Calculated properties

## orthorhombic SiAs2
r²SCAN+D4 results
work function difference ΔΦ between the two faces of a free-standing layer: 0.00 eV

## SbSiTe3 in R-3
r²SCAN+rVV10 results
work function difference ΔΦ between the two faces of a free-standing layer: 0.00 eV

## BiSb3Te6 in R-3m
r²SCAN+rVV10 results
work function difference ΔΦ between the two faces of a free-standing layer: 0.00 eV

## SnSb2Te4 in R-3m
vdW-DF-cx results
work function difference ΔΦ between the two faces of a free-standing layer: 0.00 eV

## ε-InSe in P-6m2
r²SCAN+rVV10 results
work function difference ΔΦ between the two faces of a free-standing layer: 0.00 eV

## Sb2TeSe2 in R3m
r²SCAN+D4 results
work function difference ΔΦ between the two faces of a free-standing layer: 0.55 eV

## HfSeS in P3m1
r²SCAN+D4 results
work function difference ΔΦ between the two faces of a free-standing layer: 0.06 eV

## Ge4SeS3 in P-1
r²SCAN+D4 results
work function difference ΔΦ between the two faces of a free-standing layer: 0.00 eV

## ZrTeS in P3m1
r²SCAN+rVV10 results
work function difference ΔΦ between the two faces of a free-standing layer: 0.04 eV